Simulation summary

A surface O atom (bonded to Ga, and to Ta of the adsorbate; 1.0 Å below the adsorbate-free surface's top heavy atom) beside reacted TaCl5 (split into Cl4Ta (on In and O) and Cl (on Ga)) on a-InGaZnO4 functionalized with OH at 6.9 groups/nm² (coverage 0.86 per nm²) was studied in PBEsol ΔSCF on r2SCAN+rVV10 geometries (remark: its lab check passed, but had no case like this; one small patch, and a learned potential made the glass; the surface is metastable, as it has a lower form; other products may be lower), where its O 1s XPS binding energy referred to the vacuum level of the surface before adsorption and calibrated to a single measured peak equals 535.39 eV and its ΔBE(O 1s) vs. the substrate peak equals 0.75 eV.
C at the O position next to H at an interstitial site in m-ZrO2 (charge 0, spin 1/2, on the O site with 3 Zr at a mean 2.09 Å, about C1 symmetry, nucleus: O with 4 Zr at 2.17 to 2.31 Å, 2.91 Å from the atom with the most spin) was studied in r2SCAN on HSE06 geometries (remark: this charge is never the stable one; the sign means little, as η is near 1), where its e²qQ/h for ¹⁷O equals -0.81 MHz.
Within r2SCAN+rVV10, an M-phase (P21/c) Hf0.5Zr0.5O2 (100) film with 6 layers of metal ions and vacuum on both sides (Hf and Zr in alternate planes, in-plane lattice relaxed, with areas as cut, bare) (remark: this method missed its lab check) is found to have a Δd_1,2/d_bulk (cation layers counted from the surface, average of both surfaces) of -1.9 %, a Δd_2,3/d_bulk (cation layers counted from the surface, average of both surfaces) of 0.4 % and a Δd_3,4/d_bulk (cation layers counted from the surface, average of both surfaces) of -0.1 %.
The reaction Si-Si + H2O → Si-OH + H-Si of one molecule with one Si-Si bond in silicon-rich hydrogenated amorphous silicon nitride (SiN:H) with 13% H (modelled as Si52N56H16) (at one 2.37 Å bond picked for a low product, with the attacked Si bonded to 3 N and 1 Si, and the leaving Si to 3 N and 1 Si at angles of 98°, 98° and 117° to the bond) was studied in transition-state theory on r2SCAN+rVV10 (remark: not checked against measurements; the glass is a bond-switching model; no tunnelling or back reaction), where its common logarithm of the preexponential factor A in s⁻¹ (T = 900 °C, zero-point contribution included) equals 13.5.
Within ωB97X-D3(BJ), the gas-phase oxidative addition Mo(CH2CHCH2)Cp(CO) + H2 → MoH2(CH2CHCH2)Cp(CO) is found to have a ΔS_rxn at 298 K and 1 bar of -129.4 J/(mol K) and a ΔZPE_rxn of 19.0 kJ mol⁻¹.
Within HSE06 on r2SCAN geometries, an O atom (bonded to 2 In and 1 Zn; 2.66 Å from the defect) at interstitial H (charge -1; as a hydroxyl; nearest metals In at 2.6 Å, In at 2.6 Å, Zn at 2.7 Å, In at 2.7 Å and Zn at 2.7 Å) in amorphous In-Zn oxide (In:Zn = 1:1) (remark: such values missed their lab check; a learned potential made the glass; the structure isn't a minimum in HSE06; it may ionize in a larger cell; metals trap two of the electrons, and in HSE06 such forms are almost never as stable as charge +1; includes a lasting rearrangement of the glass; the sign means little, as η is near 1) is found to have an electric quadrupole coupling constant C_Q of the O-17 nucleus of 4.92 MHz.
the loss of one H atom from adsorbed CH2NC to the Co/Si-terminated CoSi(100) surface, leaving CHNC* and H* was studied in rev-vdW-DF2 (remark: this method missed its lab check), where its forward activation barrier from the adsorbed reactant equals 0.45 eV.
Tricarbonyl(trimethylenemethane)ruthenium adsorbed on amorphous TiO2 with 4.1 OH per 100 Å² of surface (1.46 nm² cell, gas at 10 Pa) was studied in transition-state theory on r2SCAN+rVV10 (remark: not checked against measurements; one patch of a glass that a learned potential made), where its base-10 logarithm of the equilibrium fractional coverage of the intact adsorbate at 250 °C, without reactions equals -6.0.
Within HSE06, one added water molecule (whole or as two hydroxyls) in amorphous Ga-Zn oxide (Ga:Zn = 1:1) (at a site beside a void where it rests at charge 0 as two hydroxyls, with O bonded to Zn at 2.10 Å, Zn at 2.16 Å, Ga at 2.16 Å, and O bonded to Ga at 1.88 Å, Zn at 2.17 Å, Zn at 2.44 Å, Fermi level at the conduction band minimum, against water vapour) (remark: a learned potential made the glass; not checked against measurements, and a related check on crystals missed; without dispersion; one site in one model) is found to have a formation energy at charge 0 of -0.86 eV.
An O atom (bonded to 1 In, 1 Ga and 1 Zn; 2.29 Å from the defect) at interstitial H (charge +1; as a hydroxyl; nearest metals In at 2.6 Å, In at 2.8 Å, In at 2.9 Å, In at 3.0 Å and Ga at 3.1 Å) in amorphous 2:2:1 indium-gallium-zinc oxide was studied in HSE06 on r2SCAN geometries (remark: such values missed their lab check; a learned potential made the glass), where its electric quadrupole coupling constant C_Q of the O-17 nucleus equals 5.57 MHz.
The initial uptake of dichlorobis(cyclopentadienyl)hafnium after the inhibitor (dimethylamino)trimethylsilane (100 Pa; a full layer wherever it stays) on clean W(110) surface versus an a-SiO2 surface with 4.1 OH groups per nm² (precursor at 10 Pa) was studied in transition-state theory on optB88-vdW//r2SCAN+rVV10 (no better than guessing on published processes) (remark: r2SCAN+rVV10 missed its lab check on sticking probabilities; first steps on ideal surfaces, not a film's selectivity; one patch of a glass that a learned potential made; the reference surface relaxed to a lower form; the slab has a lower form; this approach missed its lab check on selectivity; uptake on SiO2 may be too high; uptake on W(110) is rough), where its log10 of the uptake rate ratio of W(110) to SiO2 at 150 °C equals 23.3 and its log10 of the uptake rate ratio of W(110) to SiO2 at 250 °C equals 19.1.
Within PBE0-D3(BJ)//ωB97X-D3(BJ), the removal of one bromine atom from an isolated CFClBr molecule to leave CFCl (remark: not checked against measurements) is found to have a BDE(0 K) of 2.14 eV.
an isolated Ir adatom on Ir(111) with 0.25 ML of Ti substituted into the surface layer was studied in transition-state theory on RPBE with r2SCAN+rVV10's prefactor (remark: not checked against measurements; the added element's arrangement is assumed), where its single-path hopping rate in the most favourable direction at 25 °C equals 240000 s⁻¹, its single-path hopping rate in the most favourable direction at 100 °C equals 5.9e+06 s⁻¹, its single-path hopping rate in the most favourable direction at 250 °C equals 2.3e+08 s⁻¹ and its single-path hopping rate in the most favourable direction at 400 °C equals 1.7e+09 s⁻¹.
Within optB88-vdW//rev-vdW-DF2, Ni(tmeda)Cl2 adsorbed on Ni/Si-terminated NiSi(111) precovered with 2.6 H per nm² (1.54 nm² cell, tmeda: tetramethylethylenediamine) (remark: the same calculation in rev-vdW-DF2 missed its lab check on clean surfaces; an adsorbed state may be short-lived) is found to have an adsorption energy E_ads (negative = bound) of -1.97 eV.
Within r2SCAN, S hopping between interstitial positions in diamond cubic Si (space group Fd-3m, No. 227) (path: the lowest for long-range travel, charge 0) (remark: this method missed its lab check) is found to have a ΔV_m (> 0 if the migration barrier rises under compression) of -0.7 Å^3, a rate of change of the diffusion barrier with equibiaxial tensile strain in the (001) plane, lowest value over orientations of -99 meV/%, a highest slope of migration energy vs. tensile biaxial strain in the (001) plane among hop orientations of 213 meV/%, a lower limit over orientations of the slope of hopping barrier versus tensile strain, uniaxial loading along [110] of -50 meV/% and a maximum strain derivative of the migration barrier over orientations, uniaxial stress along [110] (tensile strain positive) of 131 meV/%.
Within PBEsol, Ti dopant at the fcc-Cu Σ27[1-10](115) STGB (one solute atom per 1.00 nm²) (remark: the same calculation in r2SCAN missed its lab check) is found to have a segregation energy at the most stable site, relative to a substitutional site in bulk Cu (negative = favorable segregation) of -0.40 eV.
Within HISS, V_N near the SiO2/Si3N4 interface (0.3 Å into the amorphous Si3N4 from interface 2, at a site bonded to 3 Si, Fermi level at the VBM of amorphous Si3N4, against N2 molecules) (remark: one site in one model; not checked against measurements) is found to have a formation energy of the defect with charge q = +1 of 0.56 eV, a formation energy of the defect with charge q = 0 of 4.44 eV and a formation energy of the defect with charge q = -1 of 6.97 eV.
Within r2SCAN, an O vacancy holding one H in amorphous In-Ga oxide (In:Ga = 1:1) (mean over sites) (remark: a learned potential made the glass; not checked against measurements; leaves out levels buried in the valence band, so may be too shallow; some of its traps are shallow in r2SCAN, and may ionise in a larger cell) is found to have an occupied KS defect level relative to the CBM, charge state -1 of -0.44 eV.
a free pair of neutral chromium and strontium atoms (lowest electronic state found, the interaction energy over the bare nuclei's repulsion) was studied in scalar-relativistic r2SCAN (remark: not checked against measurements), where its screening function χ at an internuclear separation of 2 Å equals 0.000370, its screening function χ at an internuclear separation of 2.2 Å equals 0.000239, its screening function χ at an internuclear separation of 2.4 Å equals 0.000109, its screening function χ at an internuclear separation of 2.6 Å equals 5.95e-06 and its screening function χ at an internuclear separation of 2.8 Å equals -6.6e-05.
Within r2SCAN, an O atom (bonded to 3 Ga; 3.21 Å from the defect) at interstitial H (charge +1; as a hydroxyl; nearest metals Ga at 2.3 Å, Ga at 2.4 Å, Ga at 2.5 Å, Ga at 2.7 Å and Ga at 3.1 Å) in glassy Ga2O3 (remark: such values missed their lab check; a learned potential made the glass) is found to have an electric quadrupole coupling constant C_Q of the O-17 nucleus of 5.73 MHz and a quadrupole asymmetry parameter η of 0.23.
Within r2SCAN+rVV10//rev-vdW-DF2, the reaction SiBr* → Br* + Si* on Si-terminated C49-TiSi2(021) (axes a < c < b) (remark: the same calculation in rev-vdW-DF2 missed its lab check) is found to have a forward activation barrier from the adsorbed reactant of 0.64 eV.
Within B2GP-PLYP-D3(BJ)//ωB97X-D3(BJ), gaseous ZnEt(NHtBu) (name: (tert-butylamido)(ethyl)zinc) (remark: not checked against measurements) is found to have an ionization energy without geometry relaxation of 7.80 eV and a first adiabatic ionization energy of 7.58 eV.
The reaction MoCl5 → MoCl4* + Cl* at a full inhibitor layer of methanethiol (bound by MeSH → CH3S* + ½ H2; 6.2 per nm²) on bare TiN(100) (1.78 nm² cell, gas at 10 Pa) was studied in transition-state theory on r2SCAN+rVV10 (remark: not checked against measurements; from a constrained structure, not a true saddle; its electronic state is in doubt; other bonds change too; the adsorbed precursor is ionized, so this holds only at about one per cell; the product can fall back, so it assumes a further step that takes 1 s; the rate leaves out the wait in a deeper state, so may be far too fast; the top may be a constrained point on the way into the layer; with estimated vibrations), where its base-10 logarithm of the per-site net rate in s⁻¹ at 250 °C, assuming no competing reactions equals 4.1, its base-10 logarithm of the per-site net rate in s⁻¹ at 400 °C, assuming no competing reactions equals 4.0 and its base-10 logarithm of the per-site net rate in s⁻¹ at 550 °C, assuming no competing reactions equals 1.3.
The reaction O-H* + Ru(dmpd)2 → O-Ru(dmpd)* + Hdmpd (Ru(dmpd)2 = bis(2,4-dimethylpentadienyl)ruthenium) at a full inhibitor layer of bis(dimethylamino)dimethylsilane (bound by SiMe2(NMe2)2 + H* → SiC4H12N* + C2H7N; 0.7 per nm²) on model SiOCH: methylated a-SiO2, 2.8 Si-CH3 nm⁻², 1.4 OH nm⁻² (1.45 nm² cell, gas at 10 Pa) was studied in transition-state theory on optB88-vdW//r2SCAN+rVV10 (remark: not checked against measurements; a higher saddle may lie on the way; from a constrained structure, not a true saddle; one patch of a glass that a learned potential made; the slab may have a lower form; the true top may be higher; with estimated vibrations), where its Arrhenius parameter E_a for the rate constant from the adsorbed state at 250 °C equals 2.85 eV, its log10 of the rate constant from the adsorbed state in s⁻¹ at 250 °C equals -13.1, its log10 of the reverse rate constant in s⁻¹ at 250 °C equals 9.8 and its log10 of the fraction of impinging molecules that react at 250 °C equals -23.6.